Simulation summary

Within r2SCAN meta-GGA, YGaSn2 [P4/mmm] is found to have a N(EF) with SOC of 0.35 per eV per atom.

Within r2SCAN meta-GGA, Sr2Mg4Ge3Si [P-4m2] is found to have a real permittivity ε′ at 633 nm of 12 and an ε2 at 633 nm of 8.1.

RbEuZrF7 [Cmcm] was studied in r2SCAN meta-GGA, where its magnitude of the Eu quadrupole coupling constant equals 236 MHz, its highest-frequency Eu NQR line equals 64.8 MHz, its EFG Vzz (Zr) equals -2.38 ×10²¹ V/m², its EFG asymmetry parameter η at the Zr site equals 0.11, its magnitude of the Zr quadrupole coupling constant equals 10.1 MHz and its highest-frequency Zr NQR line equals 3.03 MHz.

L21 Ru2VGe was studied in r2SCAN meta-GGA, where its site-resolved magnetic moment (Ru) equals -0.08 Bohr magnetons and its site-resolved magnetic moment (V) equals 1.04 Bohr magnetons.

Within r2SCAN+rVV10, Tl2ZrBr4Cl2 [C2/m] is found to have a nearest-neighbour Zr–Cl distance of 2.45 Å, a nearest-neighbour Zr–Br distance of 2.64 Å and a nearest-neighbour Tl–Cl distance of 3.24 Å.

Li4Y3ScS8 [R-3m] was studied in r2SCAN meta-GGA, where its average Bader charge of Li equals 0.91 e, its average Bader charge of Y equals 2.01 e, its average Bader charge of Sc equals 1.90 e and its average Bader charge of S equals -1.45 e.

Within r2SCAN meta-GGA, Hf3RhSi3 [Cmcm] is found to have an EFG Vzz (Rh) of 5.05 ×10²¹ V/m² and an EFG asymmetry parameter η at the Rh site of 0.62.

V2Br3Cl [C2/m] was studied in r2SCAN+U+rVV10, where its per-atom electron population of the occupied V(3d) states equals 3.7, its mean energy of the filled vanadium 3d states measured from the valence band edge equals -0.96 eV, its per-atom electron population of the occupied Br(4p) states equals 5.4, its mean energy of the filled bromine 4p states measured from the valence band edge equals -3.35 eV, its per-atom electron population of the occupied Cl(3p) states equals 5.5 and its mean energy of the filled chlorine 3p states measured from the valence band edge equals -4.05 eV.

Within r2SCAN meta-GGA, AgRuO3 [Pmmm] is found to have a nearest-neighbour Ru–O distance of 1.83 Å and a nearest-neighbour Ag–O distance of 2.28 Å.

Ti3FeCu2Al3 [P-62m] was studied in r2SCAN meta-GGA, where its atomic volume equals 14.4 Å3/atom.

Within r2SCAN meta-GGA, Hf2ZrZn3 [P4/mmm] is found to have a formation enthalpy of -0.27 eV/atom.

BaNiGe3 [I4mm] was studied in r2SCAN meta-GGA, where its interband imaginary permittivity ε″ at 3 eV equals 17 and its interband imaginary permittivity ε″ at 5 eV equals 9.4.